crystal	space group	system	method	remark	result
AuBr2Cl	I4/mcm	-	r²SCAN+rVV10	-	formation energy from the elements -0.2 eV/atom
Al2Ge2Te5	P-3m1	-	HSE06	-	computed energy band gap 0.7 eV
LaSbO2Cl2	Cm	-	at 0 K, r²SCAN	-	largest component of the clamped Pockels tensor 9.89 pm/V; n³r^S in the optimum orientation 96.8 pm/V; maximum clamped EO figure of merit n³r/ε_r (ε_r in the field direction) 5.99 pm/V
dolomite-type barium titanium borate	-	-	r²SCAN	or more	maximum directional electron effective mass 50 m_0
ordered MnSe0.25S0.75	P4/mmm	-	r²SCAN+rVV10, averaged at 300 K	-	⟨m_h*⟩ 0.39 m_0
1T-Lu2CCl2	P-3m1	-	GW (G0W0 from r²SCAN)	-	computed energy band gap 1.9 eV
NbHSe2	P63/mmc	-	r²SCAN, averaged at 300 K	-	⟨m_h*⟩ 1.07 m_0
ScBe4B	P6/mmm	-	r²SCAN, from the optical spectrum	-	ħω_p (Drude) 3.03 eV
TiNiP	Pnma	-	GGA-PBEsol	-	smallest principal value of the plasma frequency tensor 1.85 eV; maximum plasma frequency over all directions 2.49 eV; root-mean-square Fermi speed ⟨v_F²⟩^(1/2) 1.77 10⁵ m/s; ρλ product 20.2 10⁻¹⁶ Ω m²; resistivity times electron mean free path along the axis where the product is smallest 14.7 10⁻¹⁶ Ω m²; product of bulk resistivity and mean free path along the least favourable axis 26.9 10⁻¹⁶ Ω m²
SnSr3N	Pm-3m	-	r²SCAN+rVV10	-	volume per atom 28 Å3/atom
RbCuTe	P63/mmc	-	PBEsol, at 300 K with vibrations	-	finite-temperature volume V at room temperature (DFT-PBEsol, vibrations included) 30.54 Å3/atom
Zr2SiAs3	P-4m2	-	GGA-PBEsol	-	ρ_ph(300 K) along the most conductive axis 19.30 micro-ohm cm; ratio of the resistivity along the least conductive direction to that along the most conductive 5.56; phonon-limited electrical resistivity at 77 K from the Ziman formula 3.44 micro-ohm cm; phonon-limited TCR at room temperature 0.38 % per K; Drude transport lifetime τ_tr at room temperature 13.5 fs; unscreened plasma energy ħω_p calculated with the PBEsol functional 3.70 eV
KTl2	Imma	-	GGA-PBE	-	volume per atom 37 Å3/atom
Be4IBrF6	C2	-	r²SCAN	-	computed energy band gap 5.3 eV
Li2SiS3	Cmc21	-	r²SCAN+rVV10	-	formation energy from the elements -1.2 eV/atom
InBiSe	R-3m	element: In	r²SCAN, initial state alone	-	mean In 3d5/2 core-electron binding energy (CEBE) neglecting final-state effects 444.96 eV; initial-state ΔE_B of In 3d5/2 (max − min over sites) 0.00 eV